Calculated properties

ZnCs3Cl5 [I4/mcm, #140] / GGA-PBE / density: 3.22 g/cm³ / energy above competing phases: -1 meV/atom / cohesive energy: 2.96 eV/atom
Sr2BN2F [P4/nmm, #129] / r²SCAN / density: 4.05 g/cm³ / energy above competing phases: 91 meV/atom / cohesive energy: 5.33 eV/atom [expt.: Sr2BN2F (orthorhombic): density = 3.933 g/cm³ (X-ray density)]
IrRhFe [I4mm, #107] / r²SCAN / formation energy: -0.08 eV/atom
PaSr2N2 [P-3m1, #164] / linear response in PBEsol / electron-phonon coupling λ: 0.39